crystal  symmetry  method  remark  result  experiment
Ba₂MgRe₂N₆  R3̄m, No. 166  DFT (r2SCAN)  -  energy spacing of the two uppermost valence bands 0.28 eV  -
HfMnPt₂  P4/mmm, No. 123  DFT (r2SCAN)  -  ε″ (interband, 3 eV) 16; ε″ (interband, 5 eV) 11  -
Zr4CBi2N  P-3m1  DFT (r2SCAN)  -  average QTAIM atomic volume of Zr 14.5 Å³; average QTAIM atomic volume of C 15.9 Å³; average QTAIM atomic volume of Bi 30.5 Å³; average QTAIM atomic volume of N 13.3 Å³  -
C₄H₆Cl₂N₂OV  P1̄, No. 2  r2SCAN+rVV10  -  absolute value of eQV_zz/h at the oxygen nucleus 2.30 MHz; highest pure quadrupole resonance frequency of oxygen 0.657 MHz  -
AuAsTe₂  P4/mmm, No. 123  r2SCAN+rVV10  -  Te 5s orbital occupancy per atom 1.9; occupied Te 5s band center relative to the Fermi level -11.75 eV; Te 5p orbital occupancy per atom 4.1; occupied Te 5p band center relative to the Fermi level -3.75 eV  -
TaNbCrMn  F4̄3m, No. 216  DFT (r2SCAN)  -  magnitude of m_s(Ta) with SOC 0.21 μ_B; magnitude of m_s(Nb) with SOC 0.26 μ_B; magnitude of m_s(Cr) with SOC 0.70 μ_B; magnitude of m_s(Mn) with SOC 0.67 μ_B; total spin moment M_spin with spin–orbit coupling (SOC) 0.70 μB per formula unit  -
CsRb3Ag2Bi2  Pm  r2SCAN+rVV10  -  m_e* 0.23 m₀  -
AgZr(BO₃)₂  C2/c, No. 15  DFT (r2SCAN)  -  average volume per atom 11 A^3/atom  -
ZrRh₂Zn  P4/mmm, No. 123  DFT (r2SCAN)  -  average QTAIM atomic volume of Zr 12.4 Å³; average QTAIM atomic volume of Rh 18.8 Å³; average QTAIM atomic volume of Zn 12.0 Å³  -
Mg₆Rh₂Ag  P3̄m1, No. 164  DFT (r2SCAN)  -  position of the reflectivity dip 560 nm; reflectance at the dip 49 %  -
Ce₄ThO₉  I4̄, No. 82  r2SCAN+U  -  ħω_p 0.21 eV; rms electron group velocity at E_F 0.12 ×10⁵ m/s; resistivity–mean free path product (ρλ) 151 ×10⁻¹⁶ Ω m²; minimum plasma frequency 0.19 eV; maximum plasma energy ħω_p 0.22 eV; resistivity scaling figure of merit ρλ for the best axis 146 ×10⁻¹⁶ Ω m²  -
Zn₂ZrF₈  C2/m, No. 12  DFT (r2SCAN)  -  C46 2.3 GPa  -
Y₂Al₂Sn  Cmmm, No. 65  DFT (r2SCAN)  -  D(E_F) with spin-orbit interaction 0.34 per eV per atom  -
TaNbSi  Fmmm, No. 69  DFT (r2SCAN)  -  L* value 78; CIELAB a* 0.00; b* 0.00; chroma in the CIE L*a*b* colour space 0.00  -
Ce₃TiSb₅  P6₃/mcm, No. 193  r2SCAN+rVV10  -  mean Bader effective charge Q_B of Ce 1.43 e; mean Bader effective charge Q_B of Ti 1.24 e; mean Bader effective charge Q_B of Sb -1.11 e  -
Hf₄IrAg  P4/mmm, No. 123  DFT (r2SCAN)  -  E_form -0.4 eV/atom  -
Ba₄SrSb₃O₁₂  Im3̄m, No. 229  DFT (r2SCAN)  -  DOS at the Fermi level 0.11 per eV per atom  -
VWB₃  Cmcm, No. 63  DFT (r2SCAN)  -  vanadium 3d density of states at the Fermi energy per eV per vanadium atom 1.07; tungsten 5d density of states at the Fermi energy per eV per tungsten atom 0.51; boron 2p density of states at the Fermi energy per eV per boron atom 0.064  -
Ag₂MgNiF₆  Fm3̄m, No. 225  hybrid DFT (HSE06)  -  calculated direct band gap 3.77 eV  -
BaMgAg2  Pmmn  DFT (r2SCAN)  -  unscreened intraband plasma energy 4.22 eV; lowest unscreened intraband plasma energy over electric-field directions 2.20 eV; lowest volume plasmon energy E_p 7.78 eV; −Re(ε)/Im(ε) at a wavelength of 633 nm 1.0; solar absorptance of an opaque sample 31 %; visible transmittance T_vis at a film thickness of 10 nm 44 %  -
Ag₅Al₄  I4/mmm, No. 139  DFT (r2SCAN)  -  mean Bader effective charge Q_B of Ag -0.64 e; mean Bader effective charge Q_B of Al 0.80 e  -
KInAs  C2/m, No. 12  r2SCAN+rVV10  -  m_e* 0.27 m₀  -
C17H14N2O  P-1  r2SCAN+rVV10  -  formation energy relative to the convex hull 200 meV per atom; cohesive energy 5.22 eV/atom; density 1.38 g cm⁻³  -
Y₂MgAg  P4/mmm, No. 123  DFT (r2SCAN)  -  K_0 53 GPa  -
CoTeO3  Pnma  r2SCAN+U  -  ΔE to next VB (same spin) 0.23 eV  -
Cr₂XeF₁₀  P1̄, No. 2  hybrid DFT (HSE06)  -  calculated direct band gap 2.65 eV; calculated band gap with SOC 2.65 eV  -
ScGa₅  Cmmm, No. 65  DFT (r2SCAN)  -  Ga–Ga nearest-neighbor distance 2.83 Å; nearest-neighbour Sc–Ga distance 2.83 Å  -
Rb₃SiTe₃  C2/m, No. 12  r2SCAN+rVV10  -  formation energy relative to the convex hull 0.0 meV per atom; cohesive energy 3.10 eV/atom; density 3.94 g cm⁻³; energy of formation including the spin-orbit interaction -0.977 eV/atom  -
CaInAs  P4/nmm, No. 129  r2SCAN+rVV10  metallic, and in good metals electrons carry most of the heat  ratio of bulk modulus to shear modulus 1.70; speed of longitudinal sound waves 3.98 km/s; transverse acoustic velocity 2.29 km/s; Debye-averaged speed of sound 2.54 km/s; Debye temperature (Θ_D) 253 K; minimal lattice thermal conductivity (k_min) 0.53 W m⁻¹ K⁻¹  -
SrAg₂GeS₄  I222, No. 23  DFT (r2SCAN)  -  shear modulus of elasticity 18.3 GPa; elastic modulus 48.7 GPa; Poisson ratio (ν) 0.33; density 4.63 g cm⁻³; bulk modulus (K) 44.9 GPa; universal elastic anisotropy (A_U) 0.48  SrAg2GeS4 (tetragonal, I-42m): density = 4.688 g/cm³ (calculated from X-ray cell)
V4WMo5  P4/mmm  DFT (r2SCAN)  -  K_0 249 GPa  -
Mg₈Sn₂Si  C2/m, No. 12  DFT (r2SCAN)  -  average volume per atom 23 A^3/atom  -